hybrid DFT (HSE06) gives Cs2AgCuO2 in P21/c, #14 a calculated Eg of 2.4 eV.